| Formula | Space group | Theory | Energy of mixing from Ti4Fe2As3 and Zr4Fe2As3 in the Amm2 structure [meV/atom] | Poisson's ratio (Hill average) | Longitudinal speed of sound in a polycrystal [km/s] | Transverse speed of sound in a polycrystal [km/s] | Elastic Debye temperature [K] |
|---|---|---|---|---|---|---|---|
| ZrTi3Fe2As3 | Amm2 | DFT-PBEsol | -4.426 | 0.288 | 6.162 | 3.365 | 457.6 |